Computed values

CsRb2MoCl8 in P2/m, monoclinic by r2SCAN+U+rVV10 => net magnetization 0.17 μB per atom
VFe3Ni4 in I4/mmm, tetragonal by DFT-r2SCAN => net magnetization 1.12 μB per atom
TlCoUSe3 in Cmcm, orthorhombic by r2SCAN+rVV10 => net magnetization 0.00 μB per atom
CdNpMoO6 in P4_2nm, tetragonal by r2SCAN+U => net magnetization 0.33 μB per atom
GdAcV2O8 in I-4m2, tetragonal by DFT-r2SCAN => net magnetization 0.58 μB per atom
NaCo2FeF8 in Cmmm, orthorhombic by r2SCAN+U => net magnetization 0.00 μB per atom
Fe10Al6B in P-31m by DFT-r2SCAN => net magnetization 1.36 μB per atom
CuMnP2S6 in C2, monoclinic by r2SCAN+rVV10 => net magnetization 0.00 μB per atom